Simulation summary

formula & space group & theory & remark & BaIr–SrIr mixing energy (Pnma endmembers as reference) [meV/atom] \\
\hline
ordered Ba$_{0.75}$Sr$_{0.25}$Ir & Pm, no. 6 & optB88-vdW & doubtful: it includes the strain energy of another functional's geometry & 4.232 \\